DFT results

HfAgGe (I4/mmm) by DFT-r2SCAN -> volume-normalized absorption cross section of a small nanosphere in water (400–700 nm) 14 μm²/μm³, volume-normalized absorption cross section of a small nanosphere in water (700–1350 nm) 6.0 μm²/μm³
La$_{2}$Ni$_{3}$RuSi$_{4}$ (lanthanum nickel ruthenium silicide) (#115) by DFT-r2SCAN -> volume-normalized absorption cross section of a small nanosphere in water (400–700 nm) 17 μm²/μm³, volume-normalized absorption cross section of a small nanosphere in water (700–1350 nm) 6.3 μm²/μm³
intermetallic YScNiRu (#99) by DFT-r2SCAN -> volume-normalized absorption cross section of a small nanosphere in water (400–700 nm) 18 μm²/μm³, volume-normalized absorption cross section of a small nanosphere in water (700–1350 nm) 5.8 μm²/μm³
TaNiSi (tantalum nickel silicide) (#62) by DFT-r2SCAN -> volume-normalized absorption cross section of a small nanosphere in water (400–700 nm) 12 μm²/μm³, volume-normalized absorption cross section of a small nanosphere in water (700–1350 nm) 5.0 μm²/μm³